Simulation summary

We ran rev-vdW-DF2 on adsorbed Mo(C6H6)(CO) on Mo(110) (remark: close to its periodic image, so may depend on the cell's size) and found that its net QTAIM charge on the adsorbate is -1.97 e, its adsorption-induced work function change at a coverage of one adsorbate per 1.12 nm² is -0.73 eV and its wavenumber of the stiffest harmonic adsorbate mode is 3084 1/cm.
When adsorbed CH2C(CH)O on Ru(10-11) is calculated with rev-vdW-DF2, the net QTAIM charge on the adsorbate is -0.92 e, the adsorption-induced work function change at a coverage of one adsorbate per 0.93 nm² is -0.32 eV and the wavenumber of the stiffest harmonic adsorbate mode is 3068 1/cm.